Calculated properties

bixbyite-type Al₂O₃
functional: hybrid DFT (HSE06)
theoretical band gap: 7.37 eV
expt.: Al2O3 (phase not stated): band gap = 8.8 eV (approximate)

Au₂La₂S₅O in #1
functional: hybrid DFT (HSE06)
theoretical band gap: 1.63 eV

Al7NP6 in I-4m2
functional: evGW0@r2SCAN
theoretical band gap: 2.45 eV

Al₄In₂P₃As₃ in #156
functional: hybrid DFT (HSE06)
theoretical band gap: 1.37 eV

BaSnF6 in R-3m, -1% uniaxial strain along [11-20]
functional: PBEsol+D3
theoretical band gap: 4.53 eV

ordered ZnSe₀.₅Te₀.₅ in #31
functional: TASK
theoretical band gap: 2.33 eV
expt.: ZnSe0.5Te0.5 (alloy, F-43m): band gap = 2.12 eV

NaN3 in R-3m, started as R-3m
functional: hybrid DFT (HSE06)
theoretical band gap: 5.45 eV

Mg₇Ca in #187
functional: DFT-LDA
theoretical band gap: 0.00 eV

MgCa₃ in #221
functional: hybrid DFT (HSE06)
theoretical band gap: 0.00 eV

Sc₄Ba₃O₉ in #148
functional: hybrid DFT (HSE06)
theoretical band gap: 5.20 eV

lonsdaleite-type Sn, -1% (0001) biaxial strain
functional: WC
theoretical band gap: 0.00 eV
expt.: unstrained Sn (α): band gap = 0.0 eV (300 K, direct)

ordered CdS₀.₇₅Se₀.₂₅ in #25
functional: HISS
theoretical band gap: 2.27 eV